Simulation summary

When an In dopant on a Si site in hexagonal SrPt₃Si₂ (P6/mmm) (1 of 12 replaced) is calculated with SOGGA (remark: doubtful: it includes the strain energy of another functional's geometry), the substitution energy E_sub is 0.76 eV.

We ran r²SCAN on a S dopant on a N site in hexagonal Ti₄InGeN₂ (P-6m2) (1 of 8 replaced) and found that its substitution energy E_sub is 2.24 eV.

When Sn substituting for S in PtS (P42/mmc) (1 in 16) is calculated with vdW-DF-cx (remark: doubtful: it includes the strain energy of another functional's geometry), the substitution energy E_sub is 3.26 eV.

When a Ge dopant on a Si site in orthorhombic dilithium metasilicate (Cmc2₁) (1 of 6 replaced) is calculated with WC (remark: doubtful: it includes the strain energy of another functional's geometry), the substitution energy E_sub is 3.42 eV.

We ran PET-OMAD-S (machine-learned potential) on Mg substituting for Zn in Ni3ZnC (Pm-3m) (1 in 8) and found that its substitution energy E_sub is -0.45 eV.

When a Cl dopant on an O site in tetragonal Sr₅Bi₂O₂ (P4/mmm) (1 of 8 replaced) is calculated with optB88-vdW (remark: doubtful: it includes the strain energy of another functional's geometry), the substitution energy E_sub is 2.19 eV.

When an Au dopant on an Ag site in orthorhombic PtAg (Pmmn) (1 of 16 replaced) is calculated with r²SCAN (remark: doubtful: it includes the strain energy of another functional's geometry), the substitution energy E_sub is 0.09 eV.

When a Pb dopant on a Ni site in wolframite-type nickel tungsten oxide (1 of 4 replaced) is calculated with r2SCAN+rVV10 (remark: not the ground state), the substitution energy E_sub is 1.36 eV.

We ran LAK on Zn substituting for Cu in stannite Cu2CdSiTe4 (I-42m) (1 in 8) (remark: doubtful: it includes the strain energy of another functional's geometry) and found that its substitution energy E_sub is 0.19 eV.

When a Lu dopant on a Ti site (site 3 of 3) in monoclinic Ba₂Ti₆O₁₃ (C2/m) (1 of 12 replaced) is calculated with HSE, the substitution energy E_sub is -0.86 eV.

We ran GGA-PBEsol on a Te dopant on a S site in Nb₂SC MAX phase (1 of 8 replaced) and found that its substitution energy E_sub is 2.57 eV.

When Ta substituting for Pt in PtIn2 (Fm-3m) (1 in 8) is calculated with MS0, the substitution energy E_sub is 4.26 eV.

When P substituting for C in Mn2ZnC (R-3m) (1 in 7) is calculated with HSE, the substitution energy E_sub is 0.33 eV.

When an Al dopant on a Ni site in rhombohedral HfCoNiSi₃ (R3m) (1 of 4 replaced) is calculated with r2SCAN+rVV10, the substitution energy E_sub is 1.06 eV.

When a Ga dopant on a Si site in cubic LiNi₂Si (Fm-3m) (1 of 8 replaced) is calculated with r²SCAN, the substitution energy E_sub is 0.69 eV.

We ran PET-MAD-S 1.6 (machine-learned potential) on a Ga dopant on a Li site in rhombohedral Li₂BaMg₂Si₂ (R-3m) (1 of 14 replaced) and found that its substitution energy E_sub is 0.32 eV.

We ran r²SCAN on a Te dopant on an As site (site 3 of 7) in monoclinic In₆GaAs₇ (Cm) (1 of 21 replaced) (remark: doubtful) and found that its substitution energy E_sub is 0.34 eV.

When a Cr dopant on a Fe site (9-fold site) in tetragonal Fe₃Al₄ (I4/mmm) (1 of 15 replaced) is calculated with GGA-PBEsol (remark: doubtful), the substitution energy E_sub is 0.44 eV.

We ran GGA-PBEsol on a Lu dopant on a Sn site in hexagonal Ti₅Sn₃ (P6₃/mcm) (1 of 12 replaced) and found that its substitution energy E_sub is 2.63 eV.

When an Ir dopant on a Hf site in scheelite-type hafnium germanate (1 of 10 replaced) is calculated with vdW-DF (remark: doubtful: it includes the strain energy of another functional's geometry), the substitution energy E_sub is 11.31 eV.

We ran r2SCAN+SOC on an Al dopant on a Ga site (site 3 of 4) in trigonal In₄Ga₄P₃As₅ (P3m1) (1 of 12 replaced) and found that its substitution energy E_sub is -0.38 eV.

When an As dopant on a Se site (next to 6 Pb) in orthorhombic Pb₃SnS₂Se₂ (Pmm2) (1 of 8 replaced) is calculated with GGA-PBEsol, the substitution energy E_sub is 1.47 eV.

When a Ge dopant on an In site in monoclinic Sc₂InN₃ (P2/m) (1 of 4 replaced) is calculated with PET-OMat-S+D3(BJ) (machine-learned potential), the substitution energy E_sub is 0.61 eV.

We ran r²SCAN on a Ba dopant on a Sr site (site 3 of 3) in tetragonal Sr₅Au₄Ge (P4/mmm) (1 of 20 replaced) and found that its substitution energy E_sub is 0.08 eV.

When an Au dopant on a Cu site in cubic NiCuAl₂ (Fm-3m) (1 of 8 replaced) is calculated with GGA-PBEsol, the substitution energy E_sub is 0.19 eV.

We ran PET-MAD-S 1.6 (machine-learned potential) on a Cd dopant on an Al site (next to 6 Al, 2 Nb and 4 Ti) in monoclinic Ti₄NbAl₅ (Cm) (1 of 15 replaced) and found that its substitution energy E_sub is 0.95 eV.

We ran r²SCAN on Li substituting for Al in wurtzite AlN (P63mc) (1 in 36) and found that its substitution energy E_sub is 6.18 eV.

When Ge substituting for In (site 2 of 3) in ZnIn3AsSe4 (P1) (1 in 12) is calculated with vdW-DF-cx (remark: doubtful: it includes the strain energy of another functional's geometry), the substitution energy E_sub is 1.35 eV.

When a Mg dopant on an Ag site in tetragonal CaAgZnSi₂ (I-4m2) (1 of 5 replaced) is calculated with r²SCAN, the substitution energy E_sub is -0.02 eV.

When a Ta dopant on a Sn site in tetragonal Cd₂SnSiAs₄ (I-4) (1 of 4 replaced) is calculated with HSE (remark: doubtful: it includes the strain energy of another functional's geometry), the substitution energy E_sub is 0.99 eV.

We ran optB86b-vdW on a Re dopant on a Si site in ilmenite-type magnesium metasilicate (1 of 8 replaced) (remark: doubtful: it includes the strain energy of another functional's geometry) and found that its substitution energy E_sub is 6.04 eV.

We ran r²SCAN on Al substituting for Zn (site 3 of 3) in Sr4PdZn3 (Pmm2) (1 in 12) and found that its substitution energy E_sub is 0.07 eV.